Calculated properties

When tetragonal Sr4BiAsO (I4mm) (gap: HSE06, wavelength: 589, thickness: 500) is calculated with an independent-particle absorption spectrum with spin-orbit coupling (r2SCAN, with HSE06's shift), the theoretical SOC-included offset of the absorption edge above E_g is 0.11 eV, the refractive index n at 589 nm (with SOC) is 3.20 and the optical birefringence at λ = 589 nm with spin-orbit interaction is 0.016.

When monoclinic Ag2HgGeSe2S2 (C2) (gap: HSE06, wavelength: 589, thickness: 500) is calculated with an independent-particle absorption spectrum with spin-orbit coupling (r2SCAN, with HSE06's shift), the theoretical SOC-included offset of the absorption edge above E_g is 0.10 eV, the refractive index n at 589 nm (with SOC) is 3.11 and the optical birefringence at λ = 589 nm with spin-orbit interaction is 0.086.